Simulation summary

| Compound | System | Theory | Remark | ⁷¹Ga quadrupole coupling C_Q (eQV_zz/h) [MHz] |
|---|---|---|---|---|
| amorphous In-Ga-Zn oxide (In:Ga:Zn = 2:3:1) | Ga atom (bonded to 4 O; 2.91 Å from the defect) at an O vacancy (charge 0; the missing O was bonded to 2 In and 1 Ga; nearest metals Ga at 1.5 Å, In at 2.4 Å, In at 2.5 Å, Zn at 2.9 Å and Ga at 2.9 Å) | LAK on r²SCAN geometries | such values missed their lab check; a learned potential made the glass | -10.2 |